Simulation summary

Al2GaInO6 [R3, #146], uniaxial strain ∥ [0001]: +2%, transverse dimensions constant by GGA-PBEsol → strain-induced change in total energy 3.813 meV atom⁻¹, uniaxial stress (+ tensile, − compressive) 6.524 GPa
Nb2ZrHf2N5 [R-3m, #166], ε_biax = +2% in the (0001) plane by MACE-MPA-0 (machine-learned potential) → strain-induced change in total energy 9.240 meV atom⁻¹, direction-averaged in-plane stress σ_ip (positive for tension) 6.411 GPa
ordered CdSe0.5S0.5 [Pmn21, #31], +1.5% biaxial (001) strain at constant perpendicular cell length by r²SCAN → strain-induced change in total energy 4.267 meV atom⁻¹, direction-averaged in-plane stress σ_ip (positive for tension) 1.654 GPa
rutile (TiO2), +1% axial strain in the [100] direction by GFN1-xTB (tight binding) → strain-induced change in total energy 0.400 meV atom⁻¹, uniaxial stress (+ tensile, − compressive) 1.375 GPa
GaAs, ε_biax = +1.5% in the (001) plane by PBE+D3(BJ) → strain-induced change in total energy 3.519 meV atom⁻¹, direction-averaged in-plane stress σ_ip (positive for tension) 1.582 GPa
SnInAg2 [P4/mmm, #123], +3% biaxial (001) strain at constant perpendicular cell length by PET-MAD-S 1.6 (machine-learned potential) → strain-induced change in total energy 14.92 meV atom⁻¹, direction-averaged in-plane stress σ_ip (positive for tension) 3.508 GPa
Hg2Cd2S3Se [P3m1], -1.5% biaxial strain in the (11-20) plane by LDA → strain-induced change in total energy 2.674 meV atom⁻¹, direction-averaged in-plane stress σ_ip (positive for tension) -1.120 GPa
NiCoFe14 [Cmmm, #65], ε_biax = +1% in the (001) plane by SevenNet-0 (machine-learned potential) → strain-induced change in total energy 2.147 meV atom⁻¹, direction-averaged in-plane stress σ_ip (positive for tension) 2.900 GPa
ordered Hf0.5Zr0.5O2 [P-4m2, #115], ε_biax = -1.6% in the (110) plane by PET-OMAD-S (machine-learned potential) → strain-induced change in total energy 7.362 meV atom⁻¹, direction-averaged in-plane stress σ_ip (positive for tension) -7.039 GPa
ZrSiTe [P4/nmm, #129], +1% biaxial (100) strain at constant perpendicular cell length by r2SCAN+rVV10 → strain-induced change in total energy 1.874 meV atom⁻¹, direction-averaged in-plane stress σ_ip (positive for tension) 1.333 GPa
MoW2Ge3Si3 [Cm, #8], +1.5% axial strain in the [001] direction by SevenNet-0 (machine-learned potential) → strain-induced change in total energy 1.496 meV atom⁻¹, uniaxial stress (+ tensile, − compressive) 2.162 GPa
Ag2Au2PdSb [P-4m2, #115], shear strain of +1.5% between the [110] and [001] directions by CHGNet 0.3.0 (machine-learned potential) → strain-induced change in total energy 0.158 meV atom⁻¹, shear stress τ 0.165 GPa
orthorhombic MgGeN2, ε_biax = +2% in the (100) plane by LDA → strain-induced change in total energy 8.442 meV atom⁻¹, direction-averaged in-plane stress σ_ip (positive for tension) 5.886 GPa
B3 ZnO, +0.8% axial strain in the [111] direction by PBE+D3(BJ) → strain-induced change in total energy 0.352 meV atom⁻¹, uniaxial stress (+ tensile, − compressive) 1.286 GPa
ZrCu2P2 [P-3m1, #164], ε_biax = +1.6% in the (0001) plane by MACE-MPA-0 (machine-learned potential) → strain-induced change in total energy 5.954 meV atom⁻¹, direction-averaged in-plane stress σ_ip (positive for tension) 3.752 GPa
purple plague (Al2Au) [Fm-3m, #225], +1.6% axial strain in the [001] direction by PET-OMat-S (machine-learned potential) → strain-induced change in total energy -0.207 meV atom⁻¹, uniaxial stress (+ tensile, − compressive) -0.214 GPa
FeMnCa2Si2 [P-4m2, #115], shear strain of +2.25% between the [001] and [100] directions by SevenNet-0 (machine-learned potential) → strain-induced change in total energy 0.952 meV atom⁻¹, shear stress τ 0.689 GPa
Mo5TaN6 [C2/m, #12], -1.2% axial strain in the [010] direction by PET-MAD-S 1.6 (machine-learned potential) → strain-induced change in total energy 1.556 meV atom⁻¹, uniaxial stress (+ tensile, − compressive) -3.997 GPa
hcp Ru [P63/mmc], +1% biaxial strain in the (0001) plane by CHGNet 0.3.0 (machine-learned potential) → strain-induced change in total energy 2.932 meV atom⁻¹, direction-averaged in-plane stress σ_ip (positive for tension) 3.702 GPa
ordered Hf0.5Ti0.5O2 [C2/m, #12], +3% biaxial (010) strain at constant perpendicular cell length by r2SCAN+D3(BJ)-ATM → strain-induced change in total energy 30.60 meV atom⁻¹, direction-averaged in-plane stress σ_ip (positive for tension) 11.92 GPa
ordered InP0.5As0.5 [R3m, #160], ε_biax = +1.2% in the (0001) plane by PW91 (remark: doubtful: it includes the strain energy of another functional's geometry) → strain-induced change in total energy 3.922 meV atom⁻¹
Ba3ZrTi2O9 [P4mm], +2.4% uniaxial strain along [100], other dimensions held by GGA-PBEsol → strain-induced change in total energy 6.298 meV atom⁻¹, uniaxial stress (+ tensile, − compressive) 6.535 GPa
Sn2CSi [R3m, #160], ε_biax = -0.5% in the (0001) plane by PET-OMAD-S (machine-learned potential) → strain-induced change in total energy 0.460 meV atom⁻¹, direction-averaged in-plane stress σ_ip (positive for tension) -0.715 GPa
InGaAl2Se6 [R3], +2.4% biaxial strain in the (0001) plane by PET-OMat-S (machine-learned potential) → strain-induced change in total energy 10.40 meV atom⁻¹, direction-averaged in-plane stress σ_ip (positive for tension) 2.950 GPa